{"compound": "NaTlUS3", "space_group": "P21/m", "method": "r²SCAN+rVV10", "states at Fermi level with spin-orbit coupling [per eV per atom]": 0.45}
{"compound": "TiNbCu2Si4", "space_group": "P4mm", "method": "r2SCAN", "plasma frequency [eV]": 2.87, "rms Fermi velocity [×10⁵ m/s]": 4.88, "resistivity times mean free path [×10⁻¹⁶ Ω m²]": 30.4, "lowest plasma frequency [eV]": 1.45, "highest plasma frequency [eV]": 3.36, "resistivity times mean free path along best axis [×10⁻¹⁶ Ω m²]": 22.3}
{"compound": "EuBiW2O9", "space_group": "Pnma", "method": "r2SCAN", "nearest neighbours (W–O) [Å]": 1.77, "nearest neighbours (Bi–O) [Å]": 2.22, "nearest neighbours (Eu–O) [Å]": 2.30}
{"compound": "SrSi6", "space_group": "Cmcm", "method": "r2SCAN", "states at the Fermi level [per eV per atom]": 0.26}
{"compound": "CuGeSe3", "space_group": "P21/m", "method": "r²SCAN+rVV10", "nearest neighbours (Ge–Se) [Å]": 2.36, "nearest neighbours (Cu–Se) [Å]": 2.40}
{"compound": "Li3Sc3TiSe8", "space_group": "R-3m", "method": "r2SCAN", "energy of formation [eV per atom]": -1.71}
{"compound": "SnVSe2", "space_group": "R-3m", "method": "r2SCAN", "net moment [μB per atom]": 0.00}
{"compound": "Mg2Zn2Al3", "space_group": "C2/m", "method": "r2SCAN", "volume [Å³ per atom]": 17.7}
{"compound": "IrO(PO4)", "space_group": "C2/c", "method": "r2SCAN", "states at the Fermi level [per eV per atom]": 0.24}
{"compound": "La2Te4SO14", "space_group": "P-1", "method": "r2SCAN", "elastic constant (C11) [GPa]": 132, "elastic constant (C12) [GPa]": 23.5, "elastic constant (C13) [GPa]": 18.1, "elastic constant (C22) [GPa]": 57.1, "elastic constant (C23) [GPa]": 35.9, "elastic constant (C33) [GPa]": 60.7}
{"compound": "TiTaV2O6", "space_group": "P1", "method": "r²SCAN+U", "quadrupole coupling size (Ta) [MHz]": 713, "highest NQR line (Ta) [MHz]": 152}
{"compound": "YMgAu2Ga2", "space_group": "P-3m1", "method": "r2SCAN", "states at Fermi level with spin-orbit coupling [per eV per atom]": 0.44}
{"compound": "Sr2CaZn9", "space_group": "R-3m", "method": "r2SCAN", "states at the Fermi level [per eV per atom]": 0.43}
{"compound": "YMg2Pt2", "space_group": "Cmc2_1", "method": "r2SCAN", "volume [Å³ per atom]": 20.2}
{"compound": "Ni4O(PO4)2", "space_group": "P-1", "method": "r²SCAN+U", "theoretical least direct gap [eV]": 3.10}
{"compound": "DyCoSn", "space_group": "Pnma", "method": "r2SCAN", "elastic constant (C44) [GPa]": 59.5, "elastic constant (C55) [GPa]": 54.6, "elastic constant (C66) [GPa]": 56.7}